DFT results

vdW-DF-cx run on tetragonal Al2Cu2MoV [P4mm, no. 99] finished: density of states within about 0.4 eV of the Fermi level = 0.507 states/eV per atom
HSE06 run on monoclinic TaMo3Se6Te2 [P2/m, no. 10] finished: density of states within about 0.4 eV of the Fermi level = 0.375 states/eV per atom
r2SCAN run on orthorhombic Ti4CN [Cmmm, no. 65] finished: density of states within about 0.4 eV of the Fermi level = 0.534 states/eV per atom, highest zone-centre vibration of the computed cell = 689.6 cm⁻¹
PBEsol run on tetragonal VTaSi2SbP [P4mm, no. 99] finished: density of states within about 0.4 eV of the Fermi level = 0.304 states/eV per atom, highest zone-centre vibration of the computed cell = 500.6 cm⁻¹, energy of mixing from TaVSi2Sb2 and TaVSi2P2 in the P4mm structure = 96.38 meV/atom
optPBE-vdW run on monoclinic WPtSn2S3Se5 [Pm, no. 6] finished: density of states within about 0.4 eV of the Fermi level = 0.326 states/eV per atom
HSE06 run on orthorhombic IrRuTiCd [Imm2, no. 44] finished: density of states within about 0.4 eV of the Fermi level = 0.555 states/eV per atom
r2SCAN+rVV10 run on cubic NiCu3Ru4P4 [P-43m, no. 215], at the lattice parameters of Ru4NiPd3P4 (remark: doubtful) finished: density of states within about 0.4 eV of the Fermi level = 0.432 states/eV per atom
HSE06 run on monoclinic GaAlFe4B4 [C2/m, no. 12] finished: density of states within about 0.4 eV of the Fermi level = 0.191 states/eV per atom, spin polarisation near the Fermi level = -34.77 %, highest zone-centre vibration of the computed cell = 892.2 cm⁻¹, largest spin moment on one atom = 1.862 μB, energy of mixing from Fe2AlB2 and Fe2GaB2 in the Cmmm structure = -0.565 meV/atom